Q: What does PBEsol give for layered hexagonal AlN co-doped with 4.17 cat% Be and 4.17 cat% Sn, held flat (σ = 0, single SQS configuration, Al₄₄Be₂Sn₂N₄₈) (remark: not checked against measurements)?
A: The ΔE vs. wurtzite (B4) is 213.4 meV per formula unit.

Q: What does HSE06 on r2SCAN+rVV10 geometries give for rock salt ZnO with Al on 12.5% of the cation sites and compensating vacancies on 6.25% of the cation sites (stress-free, one quasi-random Zn39Al6O48 cell) (remark: the same calculation in r2SCAN+rVV10 missed its lab check)?
A: The ΔE vs. wurtzite (B4) is 173.5 meV per formula unit.

Q: What does HSE06 on r2SCAN+rVV10 geometries give for layered hexagonal Al₀.₆₇Sc₀.₃₃N co-doped with 2.08 cat% Mg and 2.08 cat% Si, held flat (σ = 0, single SQS configuration, Al₃₀Sc₁₆SiMgN₄₈) (remark: not checked against measurements)?
A: The ΔE vs. wurtzite (B4) is 73.9 meV per formula unit.

Task: estimate the LDA result for zinc blende GaN with Sr on 8.33% of the cation sites and Hf on 8.33% of the cation sites (stress-free, one quasi-random Ga40Sr4Hf4N48 cell) (remark: not checked against measurements).
Answer: ΔE vs. wurtzite (B4) 24.9 meV per formula unit

Task: estimate the HSE06 on r2SCAN+rVV10 geometries result for iron-doped zinc blende AlN, 16.7 at.% on the cation sublattice (σ = 0, single SQS configuration, Al₄₀Fe₈N₄₈) (remark: not checked against measurements; an electronic state is unsure).
Answer: ΔE vs. wurtzite (B4) 48.4 meV per formula unit

Q: What does PBEsol give for layered hexagonal ZnO co-doped with 25 cat% Li and 25 cat% Ga, held flat (σ = 0, single SQS configuration, Zn₂₄Li₁₂Ga₁₂O₄₈) (remark: not checked against measurements)?
A: The ΔE vs. wurtzite (B4) is 75.0 meV per formula unit.

Task: estimate the r2SCAN+rVV10 result for beryllium and hafnium co-doped zinc blende GaN, 8.33 at.% Be and 8.33 at.% Hf on the cation sublattice (σ = 0, single SQS configuration, Ga₄₀Be₄Hf₄N₄₈) (remark: not checked against measurements).
Answer: ΔE vs. wurtzite (B4) 7.0 meV per formula unit

Q: What does r2SCAN give for rock salt ZnO with Hf on 4.17% of the cation sites and compensating vacancies on 4.17% of the cation sites (stress-free, one quasi-random Zn44Hf2O48 cell) (remark: the same calculation in r2SCAN+rVV10 missed its lab check)?
A: The ΔE vs. wurtzite (B4) is 121.6 meV per formula unit.

Task: estimate the r2SCAN result for flat-held layered hexagonal Zn₀.₆₇Mg₀.₃₃O containing S substituents on 4.17% of anion sites (σ = 0, single SQS configuration, Zn₃₂Mg₁₆O₄₆S₂) (remark: not checked against measurements).
Answer: ΔE vs. wurtzite (B4) 78.9 meV per formula unit

Task: estimate the LDA result for nonpolar layered hexagonal Al₀.₆₇Sc₀.₃₃N with its layers held flat and silicon substituting for 8.33% of the cations and carbon for 8.33% of the anions (σ = 0, single SQS configuration, Al₂₈Sc₁₆Si₄C₄N₄₄) (remark: not checked against measurements).
Answer: ΔE vs. wurtzite (B4) 93.2 meV per formula unit

Task: estimate the r2SCAN result for rs-Zn₀.₆₇Mg₀.₃₃O with 4.17% Hf and 4.17% charge-compensating vacancies on the cation sites (σ = 0, single SQS configuration, Zn₂₈Mg₁₆Hf₂O₄₈) (remark: the same calculation in r2SCAN+rVV10 missed its lab check).
Answer: ΔE vs. wurtzite (B4) 6.4 meV per formula unit

Q: What does r2SCAN give for zinc blende GaN with Ca on 4.17% of the cation sites and Sn on 4.17% of the cation sites (stress-free, one quasi-random Ga44Ca2Sn2N48 cell) (remark: not checked against measurements)?
A: The ΔE vs. wurtzite (B4) is 28.8 meV per formula unit.